Computed values

substoichiometric antipolar Pbca Hf0.5Zr0.5O2 missing 3.12% of its oxygen atoms, with the vacancies uncompensated, in-plane lattice fixed to the polar phase's (111) plane at +2% biaxial strain, most stable orientation of this phase, one Hf16Zr16O62 special quasirandom structure / r2SCAN+rVV10 / effective coordination number (ECN) of Hf 6.8 / mean bond distance of Hf to its bonded neighbours 2.148 Å / effective coordination number (ECN) of Zr 6.4 / mean bond distance of Zr to its bonded neighbours 2.158 Å / effective coordination number (ECN) of O 3.4 / mean bond distance of O to its bonded neighbours 2.152 Å